DFT results

Sc2Co3In (space group P63/mmc) was studied in r2SCAN, where its formation energy from the elements equals -0.29 eV/atom. Within SevenNet-0 (machine-learned potential), La2Pd6In (space group P-3m1) is found to have a minimum optical phonon frequency ω_min at the Γ point (imaginary modes negative) of 58.80 1/cm.